First-principles data

Within HSE06 on r2SCAN geometries, an O atom (bonded to 3 In and 1 Zn; 3.36 Å from the defect) at interstitial H (charge -1; as a hydroxyl; nearest metals Zn at 2.6 Å, In at 2.9 Å, In at 2.9 Å, Ga at 3.0 Å and In at 3.1 Å) in amorphous In-Ga-Zn oxide (In:Ga:Zn = 3:1:1) (remark: such values missed their lab check; a learned potential made the glass; it may ionize in a larger cell; metals trap two of the electrons, and in HSE06 such forms are almost never as stable as charge +1) is found to have a quadrupole coupling C_Q of ¹⁷O of -1.97 MHz.

The 12 O atoms (those within 4 Å of the defect) at an O vacancy (charge +2; the missing O was bonded to 4 In; nearest metals In at 2.3 Å, In at 2.7 Å, In at 2.7 Å, In at 2.8 Å and In at 3.4 Å) in amorphous InZnO_x (In/Zn = 5/1) was studied in r²SCAN (remark: not checked against measurements; a learned potential made the glass; without the cell's charged background, about 0.2 eV higher per unit of positive charge), where its mean initial-state O 1s binding-energy shift (relative to the same atoms without the defect) equals 0.22 eV.

gaseous H2CS (name: thioformaldehyde) was studied in binary-encounter-Bethe (BEB) theory on G0W0 levels//ωB97X-D3(BJ) (remark: not checked against measurements), where its electron energy at the peak of the ionization cross section equals 64 eV.

Os solute in HfC (#225) (rich limits from the elemental reference phases or the onset of spontaneous vacancy formation, neglecting secondary compound phases) was studied in RPBE on r2SCAN geometries (remark: the same calculation in r2SCAN missed its lab check; this route is in doubt), where its equilibrium activation energy of diffusion by Hf vacancies, from its most stable site (Hf-rich) equals 11.11 eV and its equilibrium activation energy of diffusion by Hf vacancies, from its most stable site (C-rich) equals 9.99 eV.

Within HSE06, a magnesium substitutional on aluminum complexed with a zinc substitutional on aluminum in α-Al₂O₃ (charge -1, spin 1/2, about C1 symmetry, nucleus: O with 3 Al at 1.83 to 1.96 Å and 1 Zn at 2.12 Å, 2.52 Å from the atom with the most spin) (remark: HSE06, which gave the structure, may spread the hole too far) is found to have a net p spin on the atom (in its PAW sphere) of 0.066 electrons.

Al(CH₃CH(CH₂)CH₃)(CH₃O) adsorbed at the Al termination of D0₂₃ ZrAl₃(110) was studied in optB88-vdW//rev-vdW-DF2 (remark: the same calculation in rev-vdW-DF2 missed its lab check), where its formation energy (against Al(s), CH4(g), H2O(g) and H2(g)) equals 0.86 eV.

interstitial F at the coincidence interface of B20 CoSi(001) with TiN(001) (solute coverage 1 atom per 0.77 nm², 4:9 coincidence cell, 0° rotation, TiN strained -2.4% and -2.4%) was studied in RPBE (remark: the same calculation in r2SCAN missed its lab check; an idealized interface, with no sites tried inside the TiN; the interface was relaxed in a higher electronic state; the host has moments that may be an artifact), where its Rice-Wang change in the work of separation per solute atom (negative if embrittling) (solute on the CoSi fracture surface) equals -2.09 eV.

A neutral Te atom on Ge's site in Ge(001)-(2×1)-Cl surface (A = 1.28 nm² per surface cell) was studied in rev-vdW-DF2//r2SCAN+rVV10 (remark: r2SCAN+rVV10 missed its lab check), where its segregation energy from the ninth atomic layer to the top atomic layer (negative if favourable) equals -1.37 eV, its segregation energy from the ninth atomic layer to the second atomic layer (negative if favourable) equals -1.14 eV, its segregation energy from the ninth atomic layer to the third atomic layer (between the dimer rows) (negative if favourable) equals -0.23 eV, its segregation energy from the ninth atomic layer to the fourth atomic layer (between the dimer rows) (negative if favourable) equals -0.27 eV, its segregation energy from the ninth atomic layer to the fourth atomic layer (under a dimer row) (negative if favourable) equals -0.04 eV and its segregation energy from the ninth atomic layer to the sixth atomic layer (negative if favourable) equals -0.07 eV.